Computed values

At the DD-r²SCAN level, substitutional zirconium on the silicon site next to substitutional nitrogen on the oxygen site in alpha-quartz SiO$_{2}$ (space group #154) (charge-state-specific ground-state geometry) (remark: the supercell may bias an open shell's anisotropy; depends on the cell's size; not checked against measurements) shows a dΔE_f/dε for (001) in-plane biaxial strain (positive in tension), q = +2, ε$_{F}$ = 0 at the VBM of -61 meV/%, a strain sensitivity of the defect formation energy under [100] uniaxial tensile stress, signed minimum over orientations (q = +2, Fermi level at VBM) of -123 meV/% and a max. dE_f/dε over orientations (uniaxial stress ∥ [100], tensile ε > 0, q = +2, E$_{F}$ = E$_{VBM}$) of 85 meV/%.

According to HSE06 ΔSCF on r²SCAN+rVV10 geometries, a surface O atom (bonded to 4 Hf; 3.6 Å below the adsorbate-free surface's top heavy atom) beside intact adsorbed HfCl4 on am-HfO$_{2}$ with a surface F concentration of 6.7 at./nm² (coverage 0.84 × 10¹⁴ cm⁻²) (remark: its lab check passed, but had no case like this; one small patch, and a learned potential made the glass; the surface is metastable, as it has a lower form; a bond of the surface opens) has an O 1s binding energy (referenced to the vacuum level of the adsorbate-free surface, calibrated to one measured line) of 536.15 eV and an E$_{B}$(O 1s) − E$_{B}$(substrate O 1s) of 0.52 eV.